amorphous SiO<sub>2</sub> with 4.1 OH/nm², reaction O-H* + Mo(PhEt)2 → O-Mo(PhEt)(PhEt·H)* (Mo(PhEt)2 = bis(ethylbenzene)molybdenum) at a full inhibitor layer of (dimethylamino)trimethylsilane (bound by SiMe3(NMe2) + H* → SiC3H9* + C2H7N; 2.8 per nm²), supercell area 1.45 nm², p<sub>gas</sub> = 10 Pa
functional: transition-state theory on rev-vdW-DF2//r²SCAN+rVV10
remark: not checked against measurements; a spectator ligand has slipped on or left its metal; an unconfirmed saddle; one patch of a glass that a learned potential made; the slab has a lower form; with estimated vibrations
k<sub>B</sub> T² d ln k/dT for the reaction from the adsorbed state at 250 °C: 3.64 eV
log10 of the rate constant from the adsorbed state in s⁻¹ at 250 °C: -22.3
log10 of the reverse rate constant in s⁻¹ at 250 °C: 10.7
log10 of the gross forward rate per site in s⁻¹ at 250 °C, not corrected for the reverse reaction: -31.8

amorphous Si<sub>3</sub>N<sub>4</sub> with 4.3×10¹⁴ cm⁻² NH<sub>2</sub> and 4.3×10¹⁴ cm⁻² NH, reaction N-H* + HfCl4 → N-HfCl3* + HCl at a full inhibitor layer of trichloro(propyl)silane (bound by Si(nPr)Cl3 + H* → SiC3H7Cl2* + HCl; 2.6 per nm²), supercell area 1.16 nm², p<sub>gas</sub> = 10 Pa
functional: transition-state theory on HSE06-D3(BJ)//r²SCAN+rVV10
remark: not checked against measurements; an unconfirmed saddle; its edge-sharing tetrahedra may be unusually reactive; one patch of a glass that a learned potential made; the slab has a lower form; with estimated vibrations
k<sub>B</sub> T² d ln k/dT for the reaction from the adsorbed state at 250 °C: 1.95 eV
log10 of the rate constant from the adsorbed state in s⁻¹ at 250 °C: -5.7
log10 of the reverse rate constant in s⁻¹ at 250 °C: 3.4
lg of the reactive collision probability at the surface at 250 °C: -17.2